First-principles data

Calculations on an added sulfur atom in amorphous Ti₃₅Si₂₂N₄₃ (in one cell, at the highest saddle of the easiest endless path, with nearby atoms Ti 2.29, Ti 2.30, Si 2.39, Ti 2.46, Si 2.59 Å away) with DFT (r2SCAN) (remark: a learned potential made the glass) yield an imaginary wavenumber of S with the host held fixed, lowest of its three modes of 112 cm^-1, a ν2 of S (fixed host, ν1 ≤ ν2 ≤ ν3) of 228 cm^-1 and a highest of the three S vibrational frequencies with host atoms fixed of 430 cm^-1.

Calculations on an individual Hf adatom at the Al(111) B-step with triangular microfacets with DFT (PBEsol) (remark: the same calculation in r2SCAN+rVV10 missed its lab check on metal adatoms; the adatom is metastable, as it's lower once it enters or rearranges the surface) yield a ΔE_ads at the bottom of the step, from the free atom (negative for exothermic adsorption) of -5.816 eV.

With r2SCAN-D4/SMD//B3LYP-D4, we obtain for Ge–O bond cleavage in Ge(OH)₃-OGe(OH)₃ (a cluster model of GeO₂) by HF in aqueous solution (no additional explicit H2O molecules, 1 mol/L etchant, associative route) (remark: this method missed its lab check) a ΔG‡(25 °C, largest rise from reactants or any earlier minimum) of 63.9 kJ mol⁻¹ and a common logarithm of the transition-state theory (TST) rate per bond per second in 1 molar etchant at 25 °C of 1.6.

Calculations on Co (space group No. 194) ([0001] tensile deformation with full transverse and shear relaxation) with DFT (PBEsol) yield an initial modulus of elasticity of 414 GPa.

Calculations on one impact of a neutral 50 eV Ar atom on initially clean buckled-dimer Si(100)-p(2×2) with 10.2 Cl atoms added per nm² (incidence angle 0° from the normal, aiming point displaced 0.1 Å from the centre of the widest gap between the outermost atoms, closest approach of the incident line 0.29 Å to Cl 1.1 Å down and 0.60 Å to Si 3.0 Å down from the top, substrate temperature 0 K) with r2SCAN molecular dynamics (remark: the slab is thin for this impact; one trajectory, not a mean) yield a residual kinetic energy of the retained atoms when the run ends at 530 fs of 6.91 eV, a rise in the system's potential energy when the run ends at 530 fs of 17.45 eV and an energy lost to the surrounding solid (modeled as damping) by the end of the simulation at 530 fs of 24.91 eV.

With vdW-DF2, we obtain for SiMe3(NMe2) adsorbed on bare Ru(10-10) (coverage 1.09 per nm², reacted: split into SiC4H12N (on Ru) and CH3 (on Ru), 1 Si-C bond opened) (remark: the same calculation in r2SCAN+rVV10 missed its lab check; other products may be lower) a reactive adsorption energy E_ads vs. gas-phase adsorbate (more negative = stronger binding) of -1.52 eV.

Calculations on a shorted capacitor of polar (Pca21) Hf0.5Zr0.5O2 (111) between Pt(111) electrodes (6 cation planes thick, ordered alloy, fcc Pt strained to fit the film, abrupt single-domain model, polarization counted from cubic fluorite, with 1/2 H added for each outermost cation at its top interface, at the top electrode) with TASK on r2SCAN+rVV10 geometries (remark: the same calculation in r2SCAN+rVV10 missed its lab check; an electrode reconstructed; includes any change in the interface's bonding) yield an n-type Schottky barrier for P away from the electrode relative to P toward it of -0.06 eV.

Calculations on an O atom (bonded to 2 Ga and 2 Zn; to 2 Ga and 1 Zn without the defect; 2.81 Å from the defect) at an O vacancy (charge +2; the missing O was bonded to 4 Zn; nearest metals Zn at 1.8 Å, Zn at 2.1 Å, Zn at 2.4 Å, Zn at 2.5 Å and Ga at 3.0 Å) in a-Ga-Zn-O (cation ratio Ga:Zn = 1:1) with DFT (r2SCAN) (remark: not checked against measurements; a learned potential made the glass; without the cell's charged background, about 0.2 eV higher per unit of positive charge; with the core hole its sign may differ) yield an initial-state O 1s binding energy relative to the average for oxygen in the defect-free film of 0.35 eV and a ΔEB(O 1s, initial state) with respect to the same site in the defect-free cell of 0.45 eV.

With r2SCAN ΔSCF, we obtain for an O atom (neighbours Ga at 1.86 Å (which has 5 O), Ga at 1.87 Å (5 O), Zn at 1.93 Å (4 O); 3.87 Å from the defect) at an O vacancy holding one H (charge +1; as H on metal; the missing O was bonded to 3 Ga; nearest metals Ga at 1.6 Å, Ga at 2.2 Å, Ga at 2.7 Å, Zn at 3.2 Å and Ga at 3.5 Å) in a-Ga-Zn-O (cation ratio Ga:Zn = 2:1) (remark: not checked against measurements; a learned potential made the glass; without the cell's charged background, about 0.2 eV higher per unit of positive charge) an O 1s core-level binding energy shift relative to the O average in the defect-free film of -0.17 eV.

Calculations on a Zn atom (with a share of the trapped electrons; neighbours O at 1.90, 1.96 and 2.00 Å; nearest metal Ga at 2.53 Å; 1.83 Å from the defect) at an O vacancy with one H 2.1 Å away (charge -1; as H on metal; the missing O was bonded to 1 Ga and 3 Zn; the metals nearest to the vacant site are Ga at 1.7 Å, Zn at 1.8 Å, Zn at 2.0 Å, Zn at 2.6 Å and Zn at 2.7 Å) in amorphous InGaZnO4 (cooled at 270 K/ps) with r2SCAN ΔSCF (remark: not checked against measurements; a learned potential made the glass; it may ionize in a larger cell; metals trap two of the electrons, and in HSE06 such forms are almost never as stable as charge +1; includes a lasting rearrangement of the glass; without the cell's charged background, about 0.2 eV higher per unit of positive charge) yield a Zn 2p core-level binding energy shift relative to the Zn average in the defect-free film of -1.06 eV.

With r2SCAN-D4/SMD//B3LYP-D4, we obtain for the oxidation of SiH(OH)₂-SiH₃ (a cluster analogue of silicon) at its Si-Si linkage by H₂O₂ plus NH₃ in aqueous media (microsolvated by 3 additional waters, 1 M etchant with its components preassociated, oxidation via a stepwise route) (remark: this method missed its lab check) a ΔG‡(25 °C, largest rise from reactants or any earlier minimum) of 34.6 kJ mol⁻¹ and a log10 of the Eyring rate constant per bond (s⁻¹) at 25 °C and 1 M preassociated etchant of 6.7.

With BEEF-vdW on rev-vdW-DF2 geometries, we obtain for an ordered monolayer of the carboxylic acid C7H6O2 (R-COOH → RCOO* + H*, R = phenyl, H* on a surface anion) on bare RuO2(110) (5.1 molecules per nm², 2 per cell) (remark: not checked against measurements; r2SCAN+rVV10's magnetism here may be an artefact; not every molecule is bonded to the surface; protons moved, so the layer isn't quite the equation's product; without spin, though the layer may be magnetic) an energy change per molecule on reaction of the gas with the uncoated surface (negative if energy is released) of -1.66 eV.

With HSE06 ΔSCF, we obtain for an O atom (bonded to 1 Al at 1.86 Å and 2 Ge at 1.91 to 1.93 Å; 4.2 Å from the defect's centre; 0.6 Å into the amorphous Al2O3 from the interface) at a Ge dangling bond (backed by three Ge) with N in place of the Ge (charge -2; 1.2 Å into the Ge from the interface) in a stack of Al₂O₃ on (001) germanium (remark: atoms' shifts narrowly missed their lab check; one small model of the interface) a defect-induced shift in the O 1s binding energy of the same atom of -0.49 eV.

Calculations on gaseous MoO2Cl2(thf)⁻ (doublet, in loosely held pieces, anion of: dichlorodioxo(tetrahydrofuran)molybdenum) with ωB97X-D3(BJ) yield a zero-point energy correction of 3.472 eV.

With r2SCAN molecular dynamics, we obtain for the recoil ejection of H from the surface of H/Si₀.₅Ge₀.₅(100)-(2×1) (1 H per dimer atom) + HF (2.4 nm⁻²) (H coordinated to 1 Ge of the surface, topmost atom 1.66 Å higher, H kicked straight out along the normal, lateral cell area 1.22 nm², 0 K) (remark: not checked against measurements) a residual outward Ek of escaped H (est., E_recoil = 3.349 eV) of 0.09 eV and a residual outward Ek of escaped H (est., E_recoil = 4.763 eV) of 1.53 eV.

With r2SCAN+rVV10//rev-vdW-DF2, we obtain for the reaction Al(C2H5)2(Cp)* → Al(C₂H₅)₂* + (Cp)* on Al/Co-terminated CoAl(110) (remark: the same calculation in rev-vdW-DF2 missed its lab check; an adsorbate's ring lies on the surface, and has nearly left its metal; the program warned about an electronic state; no saddle was found on the path; the slab's lower magnetic state isn't used) a maximum energy along the proposed reaction path, relative to the adsorbed reactant of 0.73 eV.